When an unsupported (101) nanosheet comprising 8 cationic layers of orthorhombic Pca21-ZrO₂ (polar axis c, with 3 × (O replaced by 2 F) on each face per 37 Å² cell) is calculated with LDA on r2SCAN+rVV10 geometries (remark: not checked against measurements; includes the effect of the field from its faces' net charge; the bare film is only metastable; it may have no barrier to the lower form; only metastable), the reaction energy ΔE_r of the pristine film with HF, releasing H₂O, per O replaced by 2 F (negative if favourable) is -2.270 eV.
We ran r2SCAN+rVV10 on a free-standing (011) film of 4 cation layers cut from polar orthorhombic (Pca21) Hf0.5Zr0.5O2 (polar axis c, Hf and Zr in alternate planes, with 1 × (F⁻ added on the positive face and O replaced by F on the negative face) per 37 Å² cell) (remark: not checked against measurements; the bare film is only metastable) and found that its reaction energy per pair of surface charges added to the bare film, consuming HF and releasing H₂O (negative = favorable) is -4.368 eV and its ionization potential change ΔI compared with the bare slab (bulk valence band top to vacuum level, both faces averaged) is 1.11 eV.
When a slab model of the tetragonal HfO₂ (101) surface (P42/nmc, free-standing, 5 cation layers) (indexed on a 3.6 × 3.6 × 5.2 Å cell, with 2 × (O replaced by NH) on each face per 45 Å² cell) is calculated with LDA on r2SCAN+rVV10 geometries (remark: not checked against measurements; the bare film is only metastable; it may have no barrier to the lower form; only metastable), the energy of reaction of the bare film with NH₃ to release H₂O, per O replaced by NH (exothermic if negative) is 0.901 eV.